DFT results

Crystal, Symmetry, System, Method, Remark, Result
Al2Cu, I4/mcm, "Ti impurity, rich conditions defined by equilibrium with the elemental solids or by vacancy formation energies falling to zero, other intermetallic or compound phases disregarded", optB86b-vdW on r2SCAN geometries, the same calculation in r2SCAN missed its lab check, "equilibrium activation energy of diffusion by Al vacancies, from its most stable site (Cu-rich) 1.74 eV; equilibrium activation energy of diffusion by Al vacancies, from its most stable site (Al-rich) 1.98 eV"
ScAl3, Pm-3m, "In impurity, rich conditions defined by equilibrium with the elemental solids or by vacancy formation energies falling to zero, other intermetallic or compound phases disregarded", RPBE on r2SCAN geometries, the same calculation in r2SCAN missed its lab check, "equilibrium activation energy of diffusion by Al vacancies, from its most stable site (Al-rich) 2.16 eV; equilibrium activation energy of diffusion by Al vacancies, from its most stable site (Sc-rich) 1.58 eV"
AlNi, Pm-3m, "Mo impurity, rich conditions defined by equilibrium with the elemental solids or by vacancy formation energies falling to zero, other intermetallic or compound phases disregarded", PBEsol on r2SCAN geometries, the same calculation in r2SCAN missed its lab check, "equilibrium activation energy of diffusion by Al vacancies, from its most stable site (Ni-rich) 2.87 eV; equilibrium activation energy of diffusion by Al vacancies, from its most stable site (Al-rich) 5.20 eV"